First-principles data

WMoN2 (No. 156), uniaxial strain ∥ [11-20]: +1%, transverse dimensions constant / PBE / mean distance to the nearest neighbour: 1.999 Å / shortest distance from Mo to its first shell of neighbours: 2.009 Å / longest distance from Mo to its first shell of neighbours: 2.065 Å
MnFe2PdNi8 (No. 99), uniaxial strain ∥ [001]: +1.5%, transverse dimensions constant / PBE / mean distance to the nearest neighbour: 2.528 Å / shortest distance from Pd to its first shell of neighbours: 2.550 Å / longest distance from Pd to its first shell of neighbours: 2.616 Å
Zr6CB5 (No. 12), using the Zr6CN5 cell parameters / PBEsol / mean distance to the nearest neighbour: 2.253 Å / mean distance from the B site to its 6 nearest neighbours: 2.299 Å
WP (P-6m2), +2% uniaxial strain along [11-20], other dimensions held / PBE / mean distance to the nearest neighbour: 2.477 Å / shortest distance from W to its first shell of neighbours: 2.477 Å / longest distance from W to its first shell of neighbours: 2.486 Å
molybdenum diboride (No. 194), uniaxial strain ∥ [1-100]: +2.25%, transverse dimensions constant / r²SCAN / mean distance to the nearest neighbour: 1.947 Å / shortest distance from Mo to its first shell of neighbours: 2.224 Å / longest distance from Mo to its first shell of neighbours: 2.383 Å
ScInN2 (No. 12), (001) biaxial strain, ε∥ = +4.5%, ε⊥ = 0 / r²SCAN / mean distance to the nearest neighbour: 2.307 Å / shortest distance from In to its first shell of neighbours: 2.306 Å / longest distance from In to its first shell of neighbours: 2.446 Å
K2CuAsCl6 (Fm-3m), on the lattice of K2CuSbCl6 / PBEsol / mean distance to the nearest neighbour: 2.737 Å / mean distance from the As site to its 6 nearest neighbours: 2.548 Å
Hf3NbO8 (No. 38), uniaxial strain ∥ [010]: -3%, transverse dimensions constant / PBEsol / mean distance to the nearest neighbour: 2.037 Å / shortest distance from Hf to its first shell of neighbours: 2.028 Å / longest distance from Hf to its first shell of neighbours: 2.319 Å
cubic disilver oxide (No. 224), uniaxial strain ∥ [110]: +1.5%, transverse dimensions constant / PBEsol / mean distance to the nearest neighbour: 2.047 Å / shortest distance from O to its first shell of neighbours: 2.046 Å / longest distance from O to its first shell of neighbours: 2.048 Å
WC-type niobium(III) nitride, using the WN cell parameters / PBE / mean distance to the nearest neighbour: 2.202 Å / mean distance from the Nb site to its 6 nearest neighbours: 2.202 Å
HfNbCN (No. 160), (0001) biaxial strain, ε∥ = +4.5%, ε⊥ = 0 / PBEsol / mean distance to the nearest neighbour: 2.293 Å / shortest distance from C to its first shell of neighbours: 2.271 Å / longest distance from C to its first shell of neighbours: 2.306 Å
Mg3Pd3As4 (P-43m), +0.8% uniaxial strain along [111] / PBEsol (remark: doubtful: the cell may not be fully relaxed) / mean distance to the nearest neighbour: 2.544 Å / shortest distance from Mg to its first shell of neighbours: 2.761 Å / longest distance from Mg to its first shell of neighbours: 2.983 Å
HgZnSiSe2S2 (P-4), +3% biaxial strain in the (110) plane, other dimensions held / PBEsol / mean distance to the nearest neighbour: 2.310 Å / shortest distance from Se to its first shell of neighbours: 2.303 Å / longest distance from Se to its first shell of neighbours: 2.675 Å
W6GaAl (No. 200), uniaxial strain ∥ [110]: +2.4%, transverse dimensions constant / PBEsol / mean distance to the nearest neighbour: 2.565 Å / shortest distance from Ga to its first shell of neighbours: 2.778 Å / longest distance from Ga to its first shell of neighbours: 2.826 Å
FeNiB2 (No. 26), [001], [010] shear strain component = +1.5% / PBEsol / mean distance to the nearest neighbour: 1.950 Å / shortest distance from Ni to its first shell of neighbours: 2.063 Å / longest distance from Ni to its first shell of neighbours: 2.150 Å
VNiSi (No. 216), [001], [110] shear strain component = +2.25% / PBEsol / mean distance to the nearest neighbour: 2.332 Å / shortest distance from Si to its first shell of neighbours: 2.332 Å / longest distance from Si to its first shell of neighbours: 2.363 Å
Sc2GaAlO6 (No. 187), uniaxial strain ∥ [11-20]: +2.4%, transverse dimensions constant / PBEsol / mean distance to the nearest neighbour: 1.947 Å / shortest distance from Al to its first shell of neighbours: 1.861 Å / longest distance from Al to its first shell of neighbours: 1.906 Å
ScAlN2 (P3m1), +1.5% uniaxial strain along [0001], other dimensions held / r²SCAN / mean distance to the nearest neighbour: 1.948 Å / shortest distance from Al to its first shell of neighbours: 1.886 Å / longest distance from Al to its first shell of neighbours: 1.987 Å
ZrTiS6, sheet, in-plane εxx = εyy = +4.5% / PBEsol / mean distance to the nearest neighbour: 2.303 Å / height between the outermost atoms: 5.584 Å / shortest distance from Zr to its first shell of neighbours: 2.580 Å / longest distance from Zr to its first shell of neighbours: 2.756 Å
Pb6SeTe5 (C2/m), +2.4% biaxial strain in the (100) plane, other dimensions held / PBE / mean distance to the nearest neighbour: 3.266 Å / shortest distance from Te to its first shell of neighbours: 3.300 Å / longest distance from Te to its first shell of neighbours: 3.370 Å
In2PSb (No. 160), uniaxial strain ∥ [1-100]: +2.4%, transverse dimensions constant / PBE / mean distance to the nearest neighbour: 2.673 Å / shortest distance from Sb to its first shell of neighbours: 2.813 Å / longest distance from Sb to its first shell of neighbours: 2.880 Å
Sc2O3 (R-3c), on the lattice of Ga2O3 / PBEsol / mean distance to the nearest neighbour: 1.938 Å / mean distance from the Sc site to its 6 nearest neighbours: 2.006 Å
Cs4GaNbBr12 (R-3m), +1% uniaxial strain along [1-100], other dimensions held / PBE / mean distance to the nearest neighbour: 2.808 Å / shortest distance from Ga to its first shell of neighbours: 2.598 Å / longest distance from Ga to its first shell of neighbours: 2.603 Å
Bi5SbSe6 (No. 156), [1-100], [0001] shear strain component = +6.75% / PBE+D3(BJ) / mean distance to the nearest neighbour: 2.889 Å / shortest distance from Se to its first shell of neighbours: 2.786 Å / longest distance from Se to its first shell of neighbours: 3.105 Å